DFT results

Al₃GaBP₅ (space group Cm), under uniaxial strain of +2% in the [001] direction by GFN1-xTB (tight binding) => volume 19.7 Å³/atom
CrIn2Se2S2 (space group Imma), spins alternating (110) planes by vdW-DF2 => theoretical band gap 0.00 eV